Within PBEsol, IrPTe (P213) is found to have a frequency of the lowest Γ-point optical mode (negative values denote imaginary frequencies) of 107.5 cm^-1.
Within PBEsol, BaNi2Si (Pmmn, orthorhombic) is found to have a frequency of the lowest Γ-point optical mode (negative values denote imaginary frequencies) of 52.43 cm^-1.
Within PET-OMat-S (machine-learned potential), AlCaCu2 (R-3m, rhombohedral) is found to have a frequency of the lowest Γ-point optical mode (negative values denote imaginary frequencies) of 114.8 cm^-1.
Within PBEsol, Nb2Ti3 (I4/mmm, tetragonal) is found to have a frequency of the lowest Γ-point optical mode (negative values denote imaginary frequencies) of 82.58 cm^-1.
Ru3Ti4W (P4/mmm, tetragonal) was studied in PBEsol, where its frequency of the lowest Γ-point optical mode (negative values denote imaginary frequencies) equals 77.90 cm^-1.
Ir4Nb3Zn (P4/mmm, tetragonal) was studied in PET-OMat-S (machine-learned potential), where its frequency of the lowest Γ-point optical mode (negative values denote imaginary frequencies) equals 56.10 cm^-1.
Zr2PdAl2 (P4/mbm) was studied in EAM (force field), where its frequency of the lowest Γ-point optical mode (negative values denote imaginary frequencies) equals -37.97 cm^-1.
Within PBEsol, ZrNb2WN4 (P3m1) is found to have a frequency of the lowest Γ-point optical mode (negative values denote imaginary frequencies) of 90.09 cm^-1.
Sc4TiSb5 (I4/mmm) was studied in PET-OMat-S (machine-learned potential), where its frequency of the lowest Γ-point optical mode (negative values denote imaginary frequencies) equals 39.72 cm^-1.
Within rVV10, Br6Ca2Pb (C2/m, monoclinic) is found to have a frequency of the lowest Γ-point optical mode (negative values denote imaginary frequencies) of 15.26 cm^-1.
Fe2Mn5Ni3 (Cmmm, orthorhombic) was studied in r2SCAN (remark: doubtful: this method may have relaxed the cell to another structure than the given one), where its frequency of the lowest Γ-point optical mode (negative values denote imaginary frequencies) equals 76.90 cm^-1.
As4Ga2In3Sb (Cm, monoclinic) was studied in PET-OMat-S (machine-learned potential), where its frequency of the lowest Γ-point optical mode (negative values denote imaginary frequencies) equals 47.01 cm^-1.